Relaxed structures from a DFT study of interstitial H near the interface of Al2O3 on Al0.25Ga0.75N(0001)

They can include metastable forms and reference structures, such as a clean host or a free molecule. Learned potentials proposed many of the starting structures, and made any amorphous part.

A periodic cell (Al142Ga112H9N150O158, charge +1), relaxed in HSE06:
571
Lattice="11.037 11.47 0 -11.92 11.47 0 -0.3357 -0.4538 23.5157" pbc="T T T"
N -8.432 12.357 0.021
N 3.051 12.361 0.009
N -6.347 14.649 0.048
N 5.137 14.651 0.041
N -4.056 16.939 0.043
N 2.528 4.002 0.122
N -0.524 4.799 0.129
N -3.63 5.498 0.081
N 0.8 10.092 0.061
N 2.089 15.465 0.111
N -0.959 16.252 0.109
N 0.359 21.564 0.071
N 0.357 1.685 0.209
N 4.719 6.289 0.2
N -4.561 8.595 0.195
N 6.929 8.585 0.179
N 3.953 9.331 0.25
N -0.086 13.147 0.204
N -3.204 13.853 0.186
N 8.291 13.87 0.166
N 4.269 17.762 0.215
N 1.74 7.083 0.284
N -1.436 7.848 0.331
N -7.537 9.331 0.258
N -2.367 10.923 0.335
N 9.116 10.919 0.327
N -5.389 11.631 0.33
N 6.098 11.633 0.318
N 1.294 18.55 0.283
N -1.873 19.306 0.316
Al -6.752 12.928 0.736
Al 4.736 12.926 0.729
Ga 1.742 13.647 0.729
Ga -9.738 13.652 0.731
Ga -4.584 15.186 0.707
Ga 6.915 15.19 0.697
Ga -0.997 3.009 0.766
Ga 1.225 5.258 0.814
Ga -1.904 6.003 0.821
Ga -4.939 6.763 0.791
Al 3.493 7.575 0.846
Ga -8.916 10.627 0.768
Ga 2.569 10.623 0.757
Ga -0.521 11.334 0.817
Ga -1.441 14.467 0.762
Ga -7.603 15.936 0.77
Ga 3.88 15.936 0.773
Ga 0.789 16.725 0.812
Ga -2.34 17.467 0.805
Ga -5.371 18.225 0.768
Ga -0.965 22.813 0.814
Ga 0.359 8.352 0.857
Ga -2.814 9.088 0.909
Ga 8.672 9.089 0.895
Al -5.821 9.833 0.872
Al 5.672 9.832 0.859
Al -3.646 12.173 0.91
Al 7.845 12.187 0.885
Al 3.044 19.046 0.855
Ga -0.085 19.824 0.855
N -0.964 2.972 2.715
N 4.312 4.491 2.728
N -4.959 6.799 2.743
N 6.526 6.793 2.724
N 3.4 7.561 2.732
N 5.661 9.889 2.744
N -8.931 10.669 2.727
N 2.55 10.669 2.716
N -6.753 12.864 2.679
N 4.727 12.864 2.67
N -9.769 13.641 2.705
N 1.709 13.639 2.7
N -1.408 14.438 2.708
N -4.526 15.195 2.693
N 6.953 15.196 2.692
N 3.87 15.959 2.728
N 2.953 19.03 2.74
N 1.238 5.304 2.764
N -1.869 6.015 2.772
N 0.392 8.308 2.796
N -2.757 9.089 2.822
N 8.725 9.087 2.811
N -5.824 9.889 2.756
N -0.533 11.369 2.755
N 10.945 11.372 2.755
N -3.683 12.148 2.778
N 7.799 12.152 2.762
N 0.796 16.77 2.759
N -2.309 17.479 2.757
N -0.051 19.776 2.794
Ga 2.547 3.977 3.349
Ga 4.754 6.284 3.349
Ga 3.868 9.367 3.345
Al -5.426 11.651 3.349
Al 6.06 11.651 3.337
Al -8.482 12.402 3.342
Al 3 12.4 3.337
Ga -6.288 14.663 3.326
Ga 5.195 14.662 3.324
Ga 2.106 15.444 3.35
Ga 0.363 1.698 3.36
Ga -0.53 4.749 3.388
Ga -3.649 5.503 3.363
Al 1.683 7.046 3.377
Ga -1.411 7.807 3.39
Ga -4.53 8.578 3.413
Ga 6.953 8.575 3.4
Ga -7.616 9.366 3.355
Ga 0.809 10.115 3.401
Ga -2.316 10.886 3.404
Ga 9.161 10.888 3.394
Ga -0.078 13.165 3.359
Ga -3.189 13.944 3.361
Ga 8.291 13.945 3.357
Ga -0.972 16.215 3.384
Ga -4.089 16.972 3.36
Ga 4.308 17.753 3.357
Al 1.237 18.514 3.378
Ga -1.853 19.274 3.382
Ga 0.363 21.586 3.401
N -5.402 11.648 5.247
N 6.078 11.648 5.238
N 0.311 1.722 5.316
N -2.698 2.476 5.315
N 2.543 3.977 5.3
N -0.552 4.707 5.345
N -3.669 5.543 5.316
N -6.687 6.313 5.313
N 4.795 6.315 5.307
N 1.665 7.036 5.276
N -1.444 7.839 5.339
N -7.642 9.386 5.304
N 3.839 9.388 5.296
N -10.656 10.126 5.345
N 0.825 10.127 5.345
N 9.171 10.838 5.345
N -8.518 12.367 5.258
N 2.962 12.367 5.254
N -0.13 13.191 5.315
N -3.139 13.946 5.316
N -6.277 14.684 5.282
N 5.201 14.683 5.28
N 2.101 15.445 5.299
N -0.994 16.175 5.341
N -4.109 17.013 5.31
N 1.221 18.504 5.276
N -1.886 19.306 5.331
N -4.492 8.562 5.362
N 6.987 8.56 5.351
N -2.307 10.838 5.353
Ga 2.094 2.193 5.947
Al -0.976 2.958 5.948
Ga -4.065 3.732 5.919
Ga 4.318 4.508 5.891
Ga -1.875 6.026 5.924
Al -4.951 6.805 5.913
Al 6.529 6.806 5.908
Ga -8.052 7.581 5.918
Ga 3.429 7.583 5.914
Ga 0.348 8.328 5.939
Al -2.745 9.085 5.936
Al 8.733 9.085 5.928
Ga -5.85 9.868 5.918
Ga 5.631 9.868 5.91
Al -8.93 10.632 5.926
Al 2.551 10.632 5.924
Ga -3.637 12.149 5.928
Ga 7.842 12.15 5.924
Ga -6.748 12.899 5.904
Ga 4.733 12.898 5.901
Ga 1.655 13.661 5.947
Al -1.417 14.427 5.948
Ga -4.507 15.204 5.918
Ga 3.877 15.975 5.893
Ga -2.316 17.496 5.922
Ga -0.096 19.797 5.937
Ga -0.092 -0.081 5.963
Ga 1.222 5.255 5.951
Ga -0.531 11.388 5.966
Ga 0.78 16.723 5.951
N 4.269 4.498 7.832
N -4.948 6.807 7.801
N 6.533 6.808 7.795
N -2.726 9.1 7.831
N 8.752 9.1 7.825
N -8.913 10.609 7.827
N 2.567 10.609 7.825
N 3.827 15.966 7.834
N -0.059 -0.049 7.92
N 2.057 2.23 7.925
N -0.981 2.907 7.859
N -4.043 3.701 7.872
N 1.25 5.228 7.927
N -1.861 6.013 7.865
N -8.047 7.623 7.871
N 3.432 7.624 7.867
N 0.349 8.318 7.888
N -5.895 9.878 7.866
N 5.585 9.877 7.859
N -0.498 11.42 7.923
N -3.637 12.177 7.887
N 7.842 12.177 7.883
N -6.761 12.917 7.855
N 4.718 12.917 7.853
N 1.617 13.698 7.924
N -1.421 14.376 7.859
N -4.483 15.172 7.87
N 0.809 16.696 7.927
N -2.302 17.483 7.862
N -0.094 19.787 7.885
Ga -6.722 6.298 8.416
Ga 4.758 6.301 8.411
Ga -4.519 8.619 8.438
Ga 6.961 8.62 8.434
Ga -6.295 14.708 8.438
Ga 5.184 14.707 8.441
Al 0.329 1.691 8.541
Al -2.731 2.45 8.459
Al 2.571 3.973 8.478
Ga -0.572 4.72 8.504
Ga -3.638 5.523 8.467
Ga 1.68 7.054 8.506
Ga -1.42 7.794 8.504
Al -7.624 9.38 8.469
Al 3.857 9.38 8.467
Ga -10.671 10.097 8.534
Ga 0.811 10.096 8.538
Ga -2.284 10.888 8.5
Ga 9.193 10.888 8.497
Ga -5.42 11.664 8.503
Ga 6.059 11.663 8.499
Ga -8.526 12.393 8.509
Ga 2.955 12.392 8.509
Al -0.111 13.161 8.542
Al -3.172 13.921 8.458
Al 2.13 15.44 8.479
Ga -1.014 16.19 8.502
Ga -4.08 16.995 8.464
Ga 1.236 18.524 8.506
Ga -1.863 19.265 8.502
N -2.704 2.473 10.343
N -6.712 6.278 10.338
N 4.769 6.282 10.331
N -3.145 13.944 10.341
N 2.65 3.984 10.391
N -3.669 5.538 10.416
N -4.541 8.699 10.373
N 6.939 8.7 10.369
N -7.627 9.416 10.367
N 3.853 9.417 10.367
N -2.264 10.887 10.449
N 9.214 10.887 10.444
N -6.318 14.744 10.375
N 5.16 14.743 10.379
N 2.208 15.451 10.392
N -4.11 17.01 10.413
N -1.859 19.233 10.45
N 0.302 1.685 10.494
N -0.604 4.701 10.477
N 1.693 7.029 10.482
N -1.417 7.762 10.452
N -10.629 10.047 10.501
N 0.852 10.047 10.507
N -5.459 11.679 10.467
N 6.019 11.678 10.462
N -8.553 12.364 10.479
N 2.927 12.363 10.481
N -0.138 13.155 10.495
N -1.046 16.171 10.474
N 1.25 18.499 10.482
Ga -4.075 3.718 10.918
Ga 1.232 5.202 10.893
Ga -4.517 15.19 10.911
Ga 0.79 16.671 10.886
Al -1.024 2.935 11.041
Al 4.381 4.566 10.98
Ga -4.976 6.867 10.955
Ga 6.503 6.869 10.953
Ga -7.986 7.599 10.969
Ga 3.495 7.599 10.968
Ga -2.732 9.109 10.994
Ga 8.747 9.111 10.994
Al -5.886 9.908 10.984
Al 5.595 9.909 10.982
Ga -6.799 12.987 11.024
Ga 4.683 12.985 11.025
Al -1.464 14.405 11.036
Al 3.938 16.032 10.99
Ga 2.083 2.233 11.061
Ga 0.34 8.256 11.141
Al -8.927 10.605 11.109
Al 2.555 10.606 11.114
Ga -3.638 12.163 11.054
Ga 7.84 12.161 11.054
Ga 1.644 13.701 11.062
Ga -0.103 19.73 11.139
Ga -1.942 6.012 11.167
Ga -11.981 11.291 11.178
Ga -0.501 11.289 11.181
Ga -2.383 17.485 11.164
H -3.592 12.205 12.595
H 7.875 12.191 12.595
O 1.147 4.992 12.725
O -4.882 7.345 12.721
O 6.604 7.348 12.719
O -6.146 9.902 12.726
O 5.339 9.903 12.724
O -4.586 14.845 12.746
O -7.189 16.237 12.747
O 0.708 16.456 12.72
O -7.609 7.479 12.774
O 3.876 7.48 12.772
O -2.41 8.96 12.818
O -7.185 13.5 12.844
O 4.297 13.49 12.847
O 6.89 14.842 12.753
O 4.277 16.225 12.764
O -2.848 20.436 12.819
O -1.077 2.98 12.87
O -8.888 10.796 12.908
O 2.598 10.805 12.918
O -1.514 14.447 12.867
O 1.874 2.429 12.986
O -2.478 6.116 13.004
O 0.234 7.879 13.048
O -0.243 10.734 12.994
O 1.436 13.892 12.992
O -2.914 17.588 13.002
O -0.206 19.353 13.045
O -0.684 22.205 12.987
Al -3.324 7.649 13.548
Al -6.235 14.863 13.614
Al 5.246 14.852 13.63
Al -3.76 19.124 13.55
Al 0.511 3.555 13.663
Al -6.159 8.288 13.689
Al 5.325 8.286 13.686
Al -3.164 14.325 13.739
Al 0.077 15.019 13.655
Al -2.726 2.853 13.751
Al 3.986 6.04 13.797
Al 0.83 6.375 13.786
Al -7.314 10.726 13.824
Al 4.18 10.724 13.828
Al 3.541 17.513 13.799
Al 0.391 17.846 13.771
Al -0.903 9.192 13.935
Al -1.344 20.677 13.936
Al -8.597 13.639 13.98
Al 2.888 13.619 13.984
Al -10.343 11.167 14.186
Al 1.141 11.154 14.191
O -0.374 5.376 14.61
O -3.228 12.761 14.634
O 8.244 12.753 14.626
O -0.807 16.85 14.604
O 2.404 6.179 14.653
O -4.516 8.558 14.749
O 6.967 8.564 14.748
O 1.955 17.641 14.653
Al -2.154 5.71 14.788
O -6.385 11.869 14.808
O 5.084 11.876 14.821
O -7.774 15.009 14.843
Al -2.591 17.184 14.784
O -6.379 6.779 14.912
O 5.104 6.777 14.909
O -7.239 9.303 14.864
O 4.248 9.301 14.863
O 3.709 14.971 14.867
O -1.892 7.604 14.988
O -8.829 12.172 14.999
O 2.632 12.177 15.027
O -2.896 15.429 15.047
O -2.333 19.077 14.988
O 0.435 0.812 15.06
O -2.452 3.96 15.054
O 0.747 9.654 15.126
O -2.008 10.186 15.105
O 9.479 10.2 15.116
O -0.011 12.263 15.072
O -5.235 14.387 15.074
O 6.253 14.381 15.085
O 0.305 21.135 15.126
Al -1.76 11.9 15.244
Al 9.723 11.924 15.258
O 0.838 3.362 15.399
Al -4.888 12.56 15.418
Al 6.594 12.556 15.432
O 0.371 14.812 15.4
O -3.959 5.851 15.535
O -4.401 17.33 15.525
Al -3.478 9.536 15.83
Al 8.006 9.547 15.832
Al -4.974 7.236 16.001
Al 6.506 7.246 15.999
Al -3.975 4.138 16.182
Al -4.441 15.625 16.161
Al -0.123 4.749 16.33
Al -7.421 12.226 16.343
Al -0.58 16.201 16.309
Al 2.349 6.355 16.424
O -4.214 11.007 16.396
O 7.263 11.013 16.399
Al 4.057 12.229 16.365
Al 1.905 17.81 16.424
Al 0.095 13.379 16.548
Al 0.547 1.939 16.553
Al -7.461 9.024 16.55
Al 4.026 9.028 16.552
Al -7.575 15.337 16.585
Al 3.908 15.317 16.603
O -8.985 8.096 16.73
O 2.507 8.108 16.739
O -1.167 1.286 16.782
O -1.738 5.705 16.839
Al 0.984 9.119 16.775
O -1.618 12.696 16.797
O -2.175 17.161 16.805
Al 0.545 20.6 16.772
O 0.738 6.143 16.885
Al -1.837 7.483 16.896
O 0.317 17.533 16.933
Al -2.288 18.945 16.9
O -3.497 8.177 16.979
O -5.775 12.81 17.02
O 5.699 12.805 17.037
O -3.939 19.651 16.978
O -8.103 13.741 17.133
O -6.175 7.948 17.219
O 5.305 7.945 17.219
O 3.354 13.731 17.195
O -5.994 15.892 17.231
O 5.493 15.874 17.238
O 3.268 5.123 17.292
O -0.678 8.79 17.3
O -7.531 10.66 17.293
O 3.946 10.658 17.296
O 2.859 16.607 17.288
O -1.11 20.232 17.304
O -0.709 14.844 17.533
O -0.212 3.417 17.552
O -3.453 15.184 17.648
O -2.99 3.707 17.671
Al -2.363 13.856 17.844
Al -4.785 11.744 17.906
Al 6.719 11.756 17.924
Al -1.87 2.388 17.95
O -10.411 12.809 17.999
O 0.909 12.86 18.104
O -9.918 9.816 18.364
O 1.548 9.829 18.365
Al -2.828 16.728 18.543
Al -2.394 5.246 18.558
O -3.447 12.583 18.621
O 8.043 12.572 18.645
Al -8.669 13.71 18.806
O -1.743 7.162 18.882
Al -6.419 7.586 18.938
Al 5.063 7.586 18.941
Al 2.95 13.744 18.923
O -2.205 18.55 18.855
Al -1.215 9.165 18.986
Al -1.631 20.702 18.969
O -5.59 10.713 19.088
O 5.901 10.701 19.082
Al -10.4 11.4 19.105
Al 1.052 11.398 19.122
Al -6.035 16.012 19.055
Al 5.481 16.026 19.052
O 2.099 3.6 19.215
Al 2.924 5.226 19.243
O -2.833 10.002 19.191
O 8.688 10.016 19.217
Al -7.415 10.572 19.21
Al 4.079 10.569 19.204
O -0.675 10.925 19.207
Al -0.062 14.859 19.247
O 1.732 15.094 19.188
Al 2.506 16.732 19.235
O -1.075 22.409 19.18
Al 0.268 3.376 19.335
O -6.81 5.919 19.309
O 4.652 5.92 19.306
O -7.746 8.732 19.259
O 3.737 8.735 19.258
O 1.687 6.574 19.366
O 1.253 18.045 19.367
O -0.934 2.075 19.484
O -0.834 4.863 19.487
Al 1.945 8.378 19.526
Al -2.183 11.736 19.523
O -8.533 12.001 19.469
O 2.944 11.998 19.452
O -1.467 13.614 19.534
O -7.139 14.662 19.532
O -1.241 16.289 19.461
Al 1.492 19.848 19.528
O -3.933 5.132 19.586
Al 9.4 11.872 19.567
O 4.425 14.66 19.567
O -4.373 16.551 19.584
Al -0.177 6.579 19.7
Al -4.406 9.596 19.732
Al 7.11 9.601 19.719
Al -0.621 18.038 19.667
O -5.001 8.007 19.815
O 6.494 8.009 19.802
O -0.335 19.889 19.941
O 0.127 8.442 19.969
H -2.024 14.09 20.183
O -10.345 11.128 21.023
O 1.13 11.135 21.02
O 0.54 3.539 21.218
O 3.046 5.037 21.174
O -7.509 10.529 21.187
O 3.976 10.535 21.18
O -5.237 13.457 21.232
O 0.121 14.964 21.165
O 2.608 16.512 21.175
O -9.445 8.595 21.346
O 2.052 8.601 21.346
O -2.67 11.986 21.259
O 8.854 11.994 21.295
O 6.289 13.464 21.25
O -8.527 13.673 21.433
O 2.966 13.675 21.383
Al -6.721 14.326 21.419
O -2.923 15.129 21.418
O -6.126 16.142 21.416
O 5.36 16.161 21.448
O -1.112 17.733 21.436
O -2.54 3.772 21.488
Al -3.883 5.051 21.533
O -0.668 6.29 21.462
O -4.258 9.675 21.497
O 7.239 9.664 21.49
Al 2.737 11.842 21.549
Al 4.82 14.335 21.463
Al -4.325 16.491 21.501
O -3.469 6.849 21.616
O -6.669 7.561 21.608
O 4.822 7.558 21.593
O -1.475 9.199 21.612
Al 0.474 9.518 21.63
Al -8.747 11.846 21.556
O -3.9 18.292 21.596
O -1.895 20.658 21.625
Al 0.026 20.996 21.641
Al -0.887 4.47 21.734
Al 6.628 7.981 21.748
Al 1.81 15.026 21.749
Al -1.287 15.928 21.727
Al 2.231 3.56 21.754
Al 4.469 5.811 21.848
Al -4.867 7.989 21.77
Al -3.654 13.454 21.843
Al 7.906 13.509 21.788
Al -7.822 8.924 21.909
Al 3.674 8.925 21.9
Al 4.027 17.285 21.866
Al -1.857 7.459 22.021
Al -2.747 10.384 22.04
Al 8.747 10.388 22.023
Al -2.291 18.917 22.005
H 0.013 1.209 22.705
H -0.417 12.664 22.702
H 1.37 6.65 22.781
H -5.698 11.153 22.822
H 5.795 11.163 22.81
H 0.934 18.124 22.78
